Calculations on MgY2O4 (Cmce, No. 64) with r2SCAN meta-GGA (remark: doubtful) yield an orientationally averaged effective hole mass (harmonic average) of 1.764 m_e.
Calculations on Cd2Zn3S2Te3 (R3m, No. 160) with r2SCAN+D4 yield an orientationally averaged effective hole mass (harmonic average) of 0.297 m_e.